Y2Fe3Ir in P63/mmc was studied in r2SCAN meta-GGA, where its magnetic moment equals 1.14 μ_B/atom.